First-principles data

At the DFT-PBEsol level, the band of the Ga-O stretch of OH bonded to Ga (mixed with the motion of the slab's own bonds; the higher in wavenumber of 2 such; one mode per cell) at the reacting site after the step O-H* + AlMe3 → O-AlMe2* + CH4 on a-InGaZnO₄ surface at a coverage of 6.9 OH/nm² (in-plane cell area of 1.2 nm²) (remark: one small patch, and a learned potential made the glass; the product may have lower forms) shows an average length of the stretching bonds of 1.788 Å.
At the rev-vdW-DF2 level, the band of the O-H stretch of hydrogen-bonded OH bonded to two Al (the higher in wavenumber of 2 such; one mode per cell) at the reacting site before the step O-H* + O-HfCl3* → (O)2HfCl2* + HCl (earlier: HfCl4 binds at O-H and loses Cl as HCl) on hydroxylated α-Al₂O₃(0001) (15.3 bridging OH/nm²) (in-plane cell area of 1.4 nm²) shows an average length of the stretching bonds of 0.976 Å.
According to r2SCAN+rVV10, the band of the O-H stretch of weakly hydrogen-bonded OH bonded to Si (one mode per cell) at the reacting site after the step O-H* + Ir(MeCp)(chd) → O-Ir(chd)* + MeCpH (chd = 1,3-cyclohexadiene) on hydroxylated α-cristobalite SiO₂(101) (single silanols, 4.9 OH/nm²) (in-plane cell area of 1.6 nm²) (remark: the product may have lower forms) has an average length of the stretching bonds of 0.963 Å, a longitudinal interatomic force constant (Cartesian IFC) of the bond of 49.5 eV/Å² and a d(H···O) of 2.60 Å.
At the rev-vdW-DF2 level, the band of the Ge-Cl stretch of Cl bonded to Ge (one mode per cell) at the reacting site after the step MoO2Cl2 → MoO2Cl* + Cl* on adsorbate-free Ge(100) with tilted dimers in a p(2×2) arrangement (in-plane cell area of 1.3 nm²) (remark: the product may have lower forms) shows an average length of the stretching bonds of 2.219 Å.
At the r2SCAN+rVV10 level, the band of the antisymmetric N-H stretch of hydrogen-bonded NH2 bonded to Si (one mode per cell) at the reacting site before the step N-H* + Hf(NMe2)4 → N-Hf(NMe2)3* + HNMe2 on amorphous Si₃N₄ with 4.3 NH₂/nm² and 4.3 NH/nm² (in-plane cell area of 1.2 nm²) (remark: one small patch, and a learned potential made the glass) shows an average length of the stretching bonds of 1.007 Å, a longitudinal interatomic force constant (Cartesian IFC) of the bond of 43.2 eV/Å² and a d(H···N) of 2.13 Å.
According to r2SCAN+rVV10, the band of the Si-Cl stretch of Cl bonded to Mo and Si (mixed with the Mo-Si stretch of Si bonded to three Cl and Mo; one mode per cell) at the reacting site after the step SiCl4 → SiCl3* + Cl* on bare Mo(110) (1.1 nm² cell) (remark: the product may have lower forms) has an average length of the stretching bonds of 2.181 Å, a longitudinal interatomic force constant (Cartesian IFC) of the bond of 6.1 eV/Å² and an assigned motion's contribution to the vibrational band of 63 %.
At the DFT-PBEsol level, the band of the Si-O stretch of OH bonded to Si (3 modes per cell) at the reacting site before the step O-H* + SiMe3(NMe2) → O-SiMe3* + HNMe2 on OH-terminated 4H-SiC(0001) (one OH per surface Si atom) (in-plane cell area of 1.0 nm²) (remark: an idealized termination) shows an average length of the stretching bonds of 1.665 Å.
At the rev-vdW-DF2 level, the band of the Ge-H stretch of GeH bonded to three Si (one mode per cell) at the reacting site after the step O-H* + SiMe3(NMe2) → O-SiMe3* + HNMe2 on Si₀.₅Ge₀.₅(100) with OH on the Si atom and H on the Ge atom of every dimer, alternating sides along the row (in-plane cell area of 1.2 nm²) (remark: one random arrangement of the alloy; the product may have lower forms) shows an average length of the stretching bonds of 1.551 Å.
At the r2SCAN+rVV10 level, the band of the antisymmetric Zr-O stretch of OH bonded to two Zr (2 modes per cell) at the reacting site after the step O-H* + HfCl4 → O-HfCl3* + HCl on hydroxylated monoclinic ZrO2(001), with 7.5 bridging OH per nm² (1.1 nm² cell) (remark: the product may have lower forms) shows an average length of the stretching bonds of 2.117 Å and a longitudinal interatomic force constant (Cartesian IFC) of the bond of 6.1 eV/Å².
According to DFT-PBEsol, the band of the Si-B stretch of BH2 bonded to two Si (the lower in wavenumber of 2 such; one mode per cell) at the reacting site after the step BH3(g) + H* → BH2* + H2(g) (at a surface Si atom) on H:Si(001)-2×1 (in-plane cell area of 2.4 nm²) (remark: other bonds also changed, which the equation doesn't show; the product may have lower forms) has an average length of the stretching bonds of 2.073 Å.
At the DFT-PBEsol level, the band of the C-C stretch of CH3 bonded to C (one mode per cell) at the reacting site before the step Et* + H* → C2H6 (earlier: C2H6 dissociates at a bond to H) on pristine Ir(111) (in-plane cell area of 1.0 nm²) shows an average length of the stretching bonds of 1.507 Å.
At the r2SCAN+rVV10 level, the band of the O-H stretch of OH bonded to Hf (one mode per cell) at the reacting site before the step O-H* + O-Hf(OH)3* → (O)2Hf(OH)2* + H2O (earlier: HfCl4 binds at O-H and loses Cl as HCl, then H2O replaces the grafted group's Cl with OH, releasing HCl (three times)) on OH-covered monoclinic HfO₂(1̄11) (2.3 terminal OH nm⁻², 2.3 bridging OH nm⁻²) (in-plane cell area of 1.3 nm²) shows an average length of the stretching bonds of 0.952 Å and a longitudinal interatomic force constant (Cartesian IFC) of the bond of 53.9 eV/Å².
According to r2SCAN+rVV10, the band of the symmetric C-H stretch of CH3 bonded to three Ru (one mode per cell) at the reacting site after the step AlMe2(OiPr) → AlMe(OiPr)* + Me* on pristine Ru(0001) (in-plane cell area of 1.0 nm²) (remark: the product may have lower forms) has an average length of the stretching bonds of 1.119 Å and a longitudinal interatomic force constant (Cartesian IFC) of the bond of 24.1 eV/Å².
At the r2SCAN+rVV10 level, the band of the O-H stretch of hydrogen-bonded OH bonded to two La and Mo (one mode per cell) at the reacting site after the step O-H* + MoO2Cl2 → O-MoO2Cl* + HCl on hydroxylated h-La₂O₃(0001) slab carrying 10.0 OH groups per nm² (in-plane cell area of 1.2 nm²) (remark: one of several forms of this termination; the product may have lower forms) shows an average length of the stretching bonds of 0.973 Å, a longitudinal interatomic force constant (Cartesian IFC) of the bond of 43.9 eV/Å² and a d(H···O) of 2.10 Å.
At the rev-vdW-DF2 level, the band of the antisymmetric C-H stretch of CH3 bonded to Si (2 modes per cell) at the reacting site after the step SiMe3(NMe2) → SiMe3* + NMe2* on pristine W(110) (in-plane cell area of 1.1 nm²) (remark: the product may have lower forms) shows an average length of the stretching bonds of 1.102 Å.
According to DFT-PBEsol, the band of the C-O stretch of CO bonded to three Rh (one mode per cell) at the reacting site after the step CoCp(CO)2 → Co(C5H5)(CO)* + CO* on bare Rh(111) (1.0 nm² cell) (remark: the product may have lower forms) has an average length of the stretching bonds of 1.198 Å.